{"formula": "an adlayer of Al(CH3) on Ru(10-15)", "case": "1.35 nm² cell", "xc": "r2SCAN+rVV10//rev-vdW-DF2", "remark": "not checked against measurements; a forced packing, past saturation", "mean energy of formation per adsorbate from Al(s), CH4(g) and H2(g) at 12.6 per nm² [eV]": -0.82}